Computed values

Q: What does r2SCAN meta-GGA give for Ge on Zr's site next to Ti on Zr's site in monoclinic ZrO2 (P21/c) (charge 0, atom: O with 1 Ge at 1.89 Å and 2 Zr at 2.20 to 2.23 Å, 1.9 Å from the defect)?
A: The ground-state partial charge on oxygen from Bader analysis is -1.30 e and the change in O Bader charge relative to the perfect crystal is 0.06 e.

Q: What does HSE06 ΔSCF on r2SCAN+rVV10 geometries give for an N atom (in C8H21HfN2O; bonded to 2 C and Hf) of the adsorbed product of the step O-Hf(NEt2)3* + H2O → O-Hf(NEt2)2(OH)* + HNEt2 (earlier: Hf(NEt2)4 binds at O-H and loses NEt2 as HNEt2) on hydroxylated monoclinic HfO2 (-111) facet with 2.3 terminal OH and 2.3 μ-OH groups per nm² (coverage 0.76 per nm²) (remark: not checked against measurements; the product may have lower forms)?
A: The core-level N 1s binding-energy shift relative to N bonded to 2 C and Hf in gaseous Hf(NEt2)4 is 0.01 eV.

Task: estimate the G0W0@ωB97X-D3(BJ)//ωB97X-D3(BJ) result for gaseous LuCl3 (name: lutetium trichloride) (remark: not checked against measurements).
Answer: electron binding energy of occupied level 7, numbered downward from the highest with degenerate levels taken together 24.6 eV and electron binding energy of occupied level 8, numbered downward from the highest with degenerate levels taken together 37.7 eV

Task: estimate the r2SCAN+rVV10 result for the band of the Si-O stretch of OH bonded to Si (mixed with the bend of OH bonded to Si; motion of the slab's own bonds; the highest in wavenumber of 3 such; one mode per cell) at the reacting site before the step O-H* + O-SiMe2(NMe2)* → (O)2SiMe2* + HNMe2 (earlier: SiMe2(NMe2)2 binds at O-H and loses NMe2 as HNMe2) on amorphous SiO2 with a surface OH density of 4.1 nm⁻² (1.5 nm² cell) (remark: one small patch, and a learned potential made the glass).
Answer: avg. bond length (stretching bonds) 1.601 Å, interatomic force constant along the bond axis, from the Cartesian Hessian 30.9 eV/Å² and relative contribution of the named vibration to the band 42 %

Q: What does HSE06 hybrid DFT give for an O vacancy holding one H (charge 0; as H on metal; the missing O was bonded to 3 Ga; nearest metals Ga at 1.6 Å, Ga at 2.0 Å, Ga at 2.1 Å, Ga at 3.3 Å and Ga at 3.4 Å) in glassy Ga2O3 (remark: not checked against measurements; a learned potential made the glass)?
A: The E(q) − [E(q+1) + E(q−1)]/2 (positive means charge state q is never stable) is 0.98 eV.

Q: What does PBEsol with a finer k-mesh on r2SCAN+rVV10 geometries give for a parallel-plate capacitor of wurtzite-type Al0.86B0.14N(0001) with both Pt(111) plates grounded (8 cation planes thick, ordered alloy with zigzag chains of the rarer cation, fcc Pt strained to fit the film, abrupt single-domain model) (remark: the same calculation in r2SCAN+rVV10 missed its lab check; an electrode reconstructed; includes any change in the interface's bonding)?
A: The Φn(P away from electrode) − Φn(P toward electrode) is 0.05 eV.

Q: What does r2SCAN ΔSCF on r2SCAN+rVV10 geometries give for an N atom (bonded to C and Ta, and to Mo of the surface) of intact adsorbed Ta(NtBu)(NEt2)3 on clean Mo(110) (coverage 0.65 per nm²) (remark: not checked against measurements)?
A: The core-level N 1s binding-energy shift (relative to N bonded to C and Ta in gaseous Ta(NtBu)(NEt2)3, after adding the adsorbate-free surface's work function) is -0.06 eV, the initial-state part of the N 1s shift (relative to N bonded to C and Ta in gaseous Ta(NtBu)(NEt2)3, after adding the adsorbate-free surface's work function) is 2.29 eV and the final-state (screening) part of the N 1s shift (relative to N bonded to C and Ta in gaseous Ta(NtBu)(NEt2)3, after adding the adsorbate-free surface's work function) is -2.35 eV.

Q: What does r2SCAN+rVV10 give for bare m-WO3(001) with adsorbed SiH2Cl2 (coverage 0.92 per nm², intact) (remark: at best metastable, as a reacted form is lower in r2SCAN+rVV10)?
A: The slab deformation energy is 0.05 eV, the deformation energy of the adsorbate is 0.03 eV, the interaction energy of the strained adsorbate and surface in the distortion/interaction analysis is -0.70 eV, the nonlocal dispersion contribution to the adsorption energy is -0.30 eV, the change in zero-point vibrational energy on adsorption is 0.03 eV and the ω_max of the adsorbate (harmonic) is 2313 cm⁻¹.

Task: estimate the HSE06 on r2SCAN geometries result for a Ga atom (bonded to 6 O; 3.76 Å from the defect) at an O vacancy holding two H (charge 0; as two H on metals; the missing O was bonded to 2 In and 1 Ga; nearest metals Ga at 1.9 Å, Ga at 2.7 Å, In at 2.9 Å, Ga at 3.2 Å and In at 3.3 Å) in a-InGaO (In:Ga = 1:2) (remark: such values missed their lab check; a learned potential made the glass).
Answer: ⁷¹Ga NMR quadrupolar coupling parameter C_Q 16.7 MHz

Task: estimate the r2SCAN meta-GGA result for cleavage fracture on a (0001) plane decorated with Ir_Ru substitutional defects in ruthenium (P6_3/mmc) (3.95 Ir per nm² or 1 per 4 primitive cells of the plane, neutral cell, cut between atomic planes 2.13 Å apart).
Answer: tensile stress across the cleavage plane when rigidly opened by 0.25 Å 32.8 GPa, tensile stress across the cleavage plane when rigidly opened by 0.45 Å 39.0 GPa, tensile stress across the cleavage plane when rigidly opened by 0.51 Å 39.2 GPa, tensile stress across the cleavage plane when rigidly opened by 0.65 Å 38.3 GPa, tensile stress across the cleavage plane when rigidly opened by 0.9 Å 33.6 GPa and tensile stress across the cleavage plane when rigidly opened by 1.4 Å 21.0 GPa

Task: estimate the rev-vdW-DF2 result for a parallel bilayer of GaSe-type AlSe on GaSe midway between AbbA BccB and AbbA CaaC stacking (sites lettered from the bottom, anions in capitals, strained to a common lattice) (remark: not checked against measurements).
Answer: electrostatic potential difference (vacuum above minus vacuum below) 33.7 mV

Q: What does harmonic transition-state theory on r2SCAN+rVV10//rev-vdW-DF2 give for the reaction Rh(CH2CHCHCH2)(Cp)* + O* → Rh(cyclo[CCHCHCHCH])(CH2CHCHCH2)* + OH* on Rh(211) (remark: the same calculation in rev-vdW-DF2 missed its lab check on barriers; an adsorbate's ring lies on the surface, and has nearly left its metal; DFT didn't follow the whole path; the slab's lower magnetic state isn't used)?
A: The log10 of the reverse rate coefficient in s⁻¹ per surface site at 300 °C, for unit coverages of the reacting species is -11.0.

Task: estimate the r2SCAN ΔSCF on HSE06 geometries result for an Al atom (bonded to 4 N at 1.89 to 1.91 Å; 3.3 Å from the defect's centre; 3.3 Å into the Al0.25Ga0.75N from the interface at the metal face (0001) of Al0.25Ga0.75N) at interstitial H (charge +1; 1.4 Å into the Al0.25Ga0.75N from the interface at the metal face (0001) of Al0.25Ga0.75N) in a stack of Si3N4 on polar-face Al0.25Ga0.75N (remark: atoms' shifts narrowly missed their lab check; one small model of the interface; the frozen core made Al's shifts 12% off in test molecules).
Answer: ΔEB(Al 2p) with respect to the mean EB inside the Al0.25Ga0.75N without the defect 0.35 eV

Q: What does r2SCAN meta-GGA give for the Si_2Ge≡Ge• dangling bond with added F, near the SiO2/relaxed Si0.75Ge0.25(001) interface (0.9 Å into the Si0.75Ge0.25 from interface 1) (remark: one site in one model; the site was built around H, so may be tight; a lower structure may be missing; the passivant doesn't stay bonded at the defect; the defect moves or rebonds away from this site; not checked against measurements)?
A: The F binding energy at fixed charge state q = -1 (free-atom reference, positive = bound) is 3.91 eV.

Q: What does HSE06+D3(BJ) give for the S_O defect near the amorphous SiO2/1L MoS2 interface (4.1 Å into the amorphous SiO2 from interface 2, at a site bonded to 2 Si) (remark: one site in one model)?
A: The M_tot (spin) for charge state 0 is 0.00 μB, the nearest-neighbour distance of the S atom (S–Si), q = 0 is 2.121 Å and the intrinsic atomic orbital (IAO) partial charge of S in charge state 0 is -0.48 e.

Q: What does PBEsol on HSE06 geometries give for a Si dangling bond (backed by three O) with added F (charge 0; 4.6 Å into the amorphous SiO2 from the interface; nearest its centre are F at 0.8 Å, Si at 0.8 Å and O at 2.0 Å) in a stack of SiO2 film on the Si(110) substrate (remark: atoms' shifts narrowly missed their lab check; one small model of the interface)?
A: The defect-induced Si 2p BE shift in the initial-state approximation (one atom, 3.5 Å from the defect center) is 0.05 eV, the defect-induced O 1s BE shift in the initial-state approximation (one atom, 3.7 Å from the defect center) is 0.03 eV, the mean initial-state O 1s core-level shift (CLS) in binding energy due to the defect for 2 atoms at 3.8 Å from its centre is 0.00 eV, the defect-induced O 1s XPS binding energy shift in the initial-state approximation for the one atom of the lower-valued of 2 types located 3.9 Å from the center of the defect is -0.08 eV, the initial-state O 1s core-electron binding energy shift (ΔCEBE) induced by the defect on one atom lying 3.9 Å from its centre, the higher in value of 2 classes at that radius is -0.02 eV and the defect-induced Si 2p BE shift in the initial-state approximation (one atom, 3.9 Å from the defect center) is -0.03 eV.